| Crystal | Symmetry | System | Theory | Remark | Result |
|---|---|---|---|---|---|
| tetragonal Cr4V5Zn(110) surface | P4/mmm, tetragonal | 6.2-Å-thick slab | HISS | - | density of electronic states g(E) within roughly 0.2 eV on either side of the Fermi level 0.524 states/eV per atom |
| BaCuCrAs2 | I-4m2 | neutral Cr-on-As antisite, 25-atom cell | PBEsol+DMFT | - | largest local d moment surviving at long times in the paramagnet 4.576 μ_B; maximum instantaneous local moment of a d shell 4.627 μ_B |
| antifluorite GeMg2 | Fm-3m, cubic | substitutional Y on the Mg site, 1/32 substitution | PBEsol | - | substitutional energy -0.42 eV |
| hexagonal PdS2V | P-6m2, hexagonal | neutral S-on-Pd antisite, 36 atoms per supercell | r2SCAN | - | density of electronic states g(E) within roughly 0.4 eV on either side of the Fermi level 0.567 states/eV per atom |
| Ruddlesden-Popper Ba2ZrO4 | I4/mmm | Ca substituting for Ba, 1 in 10 | HSE06 | doubtful: it includes the strain energy of another functional's geometry | substitutional energy 0.47 eV |
| tetragonal Ca4Mg(100) surface | I4/m, tetragonal | 9.6-Å-thick slab | LDA | - | work function Φ 2.80 eV |
| trigonal Co3FeGe6Mn6 | P312, trigonal | - | MACE-MPA-0 (machine-learned potential) | - | polycrystalline shear wave velocity 2.875 km/s; Debye temperature ΘD from the average sound velocity 404.8 K |
| rhombohedral BiCsLiTl(11-20) surface | R3m, rhombohedral | 4.9-Å-thick slab | optB88-vdW | doubtful: it includes the strain energy of another functional's geometry | E_surf 0.34 J m⁻² |
| orthorhombic CoH3Lu(100) surface | Cmcm, orthorhombic | 3.5-Å-thick slab | r2SCAN+rVV10 | - | E_vac − E_VBM 2.81 eV |
| Ca2Mg3Au2Ga | Cm | (010) surface, 8.7 Å film | HSE06 | - | calculated energy band gap 0.00 eV |
| fluorite-type In2Pt | - | substitutional Al on the Pt site, 1/8 substitution | PBEsol | doubtful | substitutional energy 1.76 eV |
| tetragonal Ag2Cu(110) surface | P4/nmm, tetragonal | 8.0-Å-thick slab | r2SCAN | - | density of electronic states g(E) within roughly 0.2 eV on either side of the Fermi level 0.284 states/eV per atom |